According to DFT (r2SCAN), Ni3Ru4(001) (No. 12) (t_film = 22.8 Å) has a mean distance to the nearest neighbour of 2.532 Å, a distance between the film's outermost nuclei of 21.63 Å and a shortest distance between two atoms of 2.504 Å.
According to hybrid DFT (HSE06), MnCs2Br6(111) (No. 225) (t_film = 12.2 Å) has a mean distance to the nearest neighbour of 2.763 Å, a distance between the film's outermost nuclei of 9.171 Å and a shortest distance between two atoms of 2.461 Å.
At the DFT (PBEsol) level, In2Rh(101) (No. 140) (t_film = 6.4 Å) (remark: doubtful: the cells may differ in a second way, such as a distortion that only some of them made, so their differences needn't come from the stated change) shows a mean distance to the nearest neighbour of 2.655 Å, a distance between the film's outermost nuclei of 4.832 Å and a shortest distance between two atoms of 2.619 Å.
At the DFT (PBEsol) level, the (010) surface of InSbTe4 (C2/m) (4.3 Å film) shows a mean distance to the nearest neighbour of 2.757 Å, a distance between the film's outermost nuclei of 3.052 Å and a shortest distance between two atoms of 2.739 Å.
At the DFT (PBEsol) level, a (10-10)-oriented film of dihafnium silicide (Hf2Si) (~12 Å thick, outermost Hf replaced by Ti) shows a mean distance to the nearest neighbour of 2.678 Å, a height between the outermost atoms of 10.49 Å and a distance from a replaced site to the nearest atom of the rest of the film of 2.645 Å.
According to hybrid DFT (HSE06), ordered Mg0.25Zn0.75Te(11-20) (No. 156) (t_film = 10.8 Å) has a mean distance to the nearest neighbour of 2.640 Å, a distance between the film's outermost nuclei of 9.483 Å and a shortest distance between two atoms of 2.576 Å.
According to DFT (r2SCAN), Pt2ScSi(110) (No. 63) (t_film = 10.3 Å) has a mean distance to the nearest neighbour of 2.514 Å, a distance between the film's outermost nuclei of 9.017 Å and a shortest distance between two atoms of 2.353 Å.
According to DFT (r2SCAN), AlFeRuTa(110) (No. 216) (t_film = 17.0 Å) has a mean distance to the nearest neighbour of 2.563 Å, a distance between the film's outermost nuclei of 15.12 Å and a shortest distance between two atoms of 2.452 Å.
According to DFT (r2SCAN), ordered GaP0.2As0.8(100) (No. 44) (t_film = 7.9 Å) has a mean distance to the nearest neighbour of 2.394 Å, a distance between the film's outermost nuclei of 6.528 Å and a shortest distance between two atoms of 2.322 Å.
At the DFT (r2SCAN) level, W2NiCoP4(11-20) (No. 164) (t_film = 8.2 Å) shows a mean distance to the nearest neighbour of 2.247 Å, a distance between the film's outermost nuclei of 6.960 Å and a shortest distance between two atoms of 2.105 Å.
At the DFT (PBEsol) level, InCoIrHf(110) (No. 216) (t_film = 6.7 Å) shows a mean distance to the nearest neighbour of 2.617 Å, a distance between the film's outermost nuclei of 5.078 Å and a shortest distance between two atoms of 2.523 Å.
At the DFT (r2SCAN) level, a (110)-oriented surface of nickel monoboride (NiB) (No. 62) (t_film = 7.8 Å) shows a mean distance to the nearest neighbour of 1.907 Å, a distance between the film's outermost nuclei of 6.949 Å and a shortest distance between two atoms of 1.705 Å.
At the DFT (r2SCAN) level, Ag3Sb (P63/mmc) (remark: doubtful: the k-mesh, or the interpolation on it, may be too coarse) shows a mean distance to the nearest neighbour of 2.960 Å, a lattice constant a of 6.073 Å and a lattice constant c of 4.861 Å.
At the hybrid DFT (HSE06) level, Hg2MgS3(100) (No. 36) (t_film = 18.4 Å) shows a mean distance to the nearest neighbour of 2.469 Å, a distance between the film's outermost nuclei of 16.55 Å and a shortest distance between two atoms of 2.424 Å.
According to DFT (r2SCAN), CuIrCa4(001) (No. 15) (t_film = 10.6 Å) has a mean distance to the nearest neighbour of 2.838 Å, a distance between the film's outermost nuclei of 9.748 Å and a shortest distance between two atoms of 2.622 Å.
According to DFT (r2SCAN), the (010) surface of La3Pd3Ge (Imm2) (4.3 Å film) has a mean distance to the nearest neighbour of 2.734 Å, a distance between the film's outermost nuclei of 3.132 Å and a shortest distance between two atoms of 2.538 Å.
At the DFT (PBEsol) level, a (010)-oriented film of RuSrSi2 (~8 Å thick, indexed on the ordered crystal's axes, outermost Ru replaced by Os) shows a mean distance to the nearest neighbour of 2.548 Å, a height between the outermost atoms of 6.522 Å and a distance from a replaced site to the nearest atom of the rest of the film of 2.306 Å.
At the DFT (r2SCAN) level, the (001) surface of Ti2Nb (I4/mmm) (17.5 Å film) shows a mean distance to the nearest neighbour of 2.804 Å, a distance between the film's outermost nuclei of 16.00 Å and a shortest distance between two atoms of 2.784 Å.
According to DFT (r2SCAN), the (100) surface of Li2TlMnBr6 (P-1) (10.4 Å film) has a mean distance to the nearest neighbour of 2.585 Å, a distance between the film's outermost nuclei of 10.33 Å and a shortest distance between two atoms of 2.464 Å.
According to DFT (r2SCAN), Al2Ru3Mo(110) (No. 123) (t_film = 4.2 Å) has a mean distance to the nearest neighbour of 2.541 Å, a distance between the film's outermost nuclei of 2.239 Å and a shortest distance between two atoms of 2.518 Å.
At the DFT (PBEsol) level, PtCr(101) (No. 123) (t_film = 10.8 Å) (remark: not the ground state; doubtful) shows a mean distance to the nearest neighbour of 2.598 Å, a distance between the film's outermost nuclei of 8.712 Å and a shortest distance between two atoms of 2.574 Å.
At the DFT (r2SCAN) level, AlLa5Mg4(110) (No. 123) (t_film = 10.9 Å) shows a mean distance to the nearest neighbour of 3.304 Å, a distance between the film's outermost nuclei of 8.483 Å and a shortest distance between two atoms of 3.101 Å.
At the DFT (r2SCAN) level, ordered Zr0.5Ti0.5Si2(100) (No. 51) (t_film = 7.2 Å) shows a mean distance to the nearest neighbour of 2.480 Å, a distance between the film's outermost nuclei of 5.780 Å and a shortest distance between two atoms of 2.352 Å.
At the DFT (r2SCAN) level, the (010) surface of V5Mo (C2/m) (8.5 Å film) shows a mean distance to the nearest neighbour of 2.491 Å, a distance between the film's outermost nuclei of 6.272 Å and a shortest distance between two atoms of 2.446 Å.